DFT results

With DFT-r2SCAN, we obtain for the (10-10) facet of EuAuAs (space group P6_3/mmc) (outermost layer half a plane of Eu, subsurface AuAs) a tensile surface stress τ averaged over in-plane directions of -0.2 N/m.
With DFT-r2SCAN, we obtain for the (001) facet of W2NiP3 (space group C2/m) (outermost layer half a plane of P, subsurface W) an E_vac − E_F of 5.20 eV.
Calculations on substitutional Dy on the Ag site in AgSnO(AsO4) (space group #15) (in equilibrium with the phases into which the crystal would decompose) with r2SCAN with HSE06 band edges (remark: further charges may be stable) yield a formation energy in the +2 charge state with the Fermi level at the valence band maximum of -1.03 eV, a formation energy in the +1 charge state with the Fermi level at the valence band maximum of 1.09 eV and a formation energy in the 0 charge state with the Fermi level at the valence band maximum of 3.35 eV.
Calculations on the N_O–V_Mg center in rock salt magnesium oxide with PBE0 (remark: N_O–v_Mg can rearrange into a lower defect) yield an association energy for N_O• + V_Mg× -> (N_O–V_Mg)• (positive = bound) of 3.71 eV, an association energy for N_O• + V_Mg′′ -> (N_O–V_Mg)′ (positive = bound) of 1.50 eV, an association energy for N_O× + V_Mg′′ -> (N_O–V_Mg)′′ (positive = bound) of 0.31 eV and an association energy for N_O′ + V_Mg′′ -> (N_O–V_Mg)′′′ (positive = bound) of -1.63 eV.
Calculations on the (010) facet of Cd(H2PO3)2·H2O (space group P-1) (outermost layer H, subsurface O, from the bulk band edges) with DFT-HSE06 yield an electron affinity (EA) of 1.94 eV.
With DFT-r2SCAN, we obtain for the (010) surface of TaB (space group Cmcm) (ending in Ta over B) a tensile surface stress τ averaged over in-plane directions of 6.6 N/m.
Calculations on the (001) facet of Pd5AlGe (space group P4/mmm) (outermost layer Ge, subsurface 2 Pd) with DFT-r2SCAN yield an E_vac − E_F of 4.79 eV.
With r2SCAN with HSE06 band edges, we obtain for Li_Ca in Ca2Ge3O8 (space group C2/m) (remark: further charges may be stable) a zero-phonon line for electron capture in charge state 0 of 3.48 eV, a structural relaxation energy after a defect of charge 0 captures an electron of 1.29 eV, an average phonon energy for electron capture in charge state 0 of 65 meV, a lower bound on the Huang–Rhys factor S for electron capture in charge state 0 of 19.9, a classical NMP barrier (e⁻ capture, initial charge state 0) of 0.93 eV and an emission maximum assuming radiative electron capture by a center of charge 0 of 2.19 eV.
With DFT-r2SCAN, we obtain for gold interstitial migration in beryllium oxide (space group P6_3mc) (wurtzite, singly negative) (remark: In r2SCAN a form with the displaced host atom further from the guest, or the host further rearranged, lies up to 0.3 eV below the lowest compact form) a migration energy barrier E_m parallel to the (0 0 1) plane of 1.32 eV and an upper limit of the migration energy for three-dimensional diffusion of 1.72 eV.
With r2SCAN+U, we obtain for a random substitutional alloy of Cr0.5V1.5O3 (space group C2/c) a mean abs. μ_spin in V spheres of 1.45 μB and a mean abs. μ_spin in Cr spheres of 2.39 μB.
With DFT-r2SCAN, we obtain for a small hole polaron in bismuth(III) oxide (space group P2_1/c) an energy gain of the trapped state over the delocalized state of 0.30 eV, a level energy relative to the VBM (E − E_VBM) of 0.97 eV and a strain energy of the distorted lattice of 0.67 eV.
Calculations on Sb_Te in γ-tellurium dioxide (space group P2_12_12_1) (in the growth that favours it most) with r2SCAN with HSE06 band edges yield a formation energy for E_F in the middle of the band gap of 0.51 eV.